Ca$_2$Mg$_6$In$_3$ in P-62m, hexagonal by r2SCAN => number of electrons per f.u. not assigned to any atom 0.55
Ba$_2$Ni$_2$Ga in R-3m, rhombohedral by r²SCAN+rVV10 => number of electrons per f.u. not assigned to any atom 0.10
Ba$_2$Ni$_2$Rh in R-3m, rhombohedral by r²SCAN+rVV10 => number of electrons per f.u. not assigned to any atom 0.10
Zr$_5$Rh in P4/mmm, tetragonal by r2SCAN => number of electrons per f.u. not assigned to any atom 0.16
Y$_5$Zn$_2$Te in I4/mcm, tetragonal by r2SCAN => number of electrons per f.u. not assigned to any atom 0.24
Y$_5$Pt$_2$Sb in I4/mcm, tetragonal by r2SCAN => number of electrons per f.u. not assigned to any atom 0.18
Ca$_3$Cu$_2$ in Cmc2$_1$, orthorhombic by r²SCAN+rVV10 => number of electrons per f.u. not assigned to any atom 0.21
Y$_3$GeC in Cmcm, orthorhombic by r2SCAN => number of electrons per f.u. not assigned to any atom 0.10